First-principles data

With PBEsol, we obtain for rhombohedral Al7N4P3 (space group R3m, No. 160) (with the lattice vectors of Ga7N4P3) a mean nearest-neighbour distance of 2.041 Å and a mean first-shell distance at the Al site of 2.112 Å.
With PBEsol, we obtain for rhombohedral HfZr3C3N (space group R3m, No. 160) (+1.6% biaxial strain in (11-20), no Poisson relaxation) a density of states within about 0.2 eV of the Fermi energy of 0.163 states/eV per atom, a strain energy Es of 11.38 meV per atom and a mean in-plane normal stress in the tension-positive convention of 9.074 GPa.